compound & space group & case & theory & result \\
\hline
Mg₂Pd₁₀AlGa₃ & No. 38 & - & SG4 & density of states within about 0.4 eV of the Fermi level 0.355 states/eV per atom; energy of mixing from MgPd5Al2 and MgPd5Ga2 in the I4/mmm structure -0.651 meV/atom \\
L12 TaRh3 & Pm-3m & Al substituting for Rh, 3.7% Al & HSE & density of states within about 0.4 eV of the Fermi level 0.351 states/eV per atom \\
Ti2NbCo3 & C2/c & - & r²SCAN & density of states within about 0.4 eV of the Fermi level 0.733 states/eV per atom \\
TiZr₂TaSe₈ & No. 12 & neutral vacancy on the Se sublattice (site 3 of 4), calculated in a cell of 24 atoms & r²SCAN & density of states within about 0.4 eV of the Fermi level 0.309 states/eV per atom \\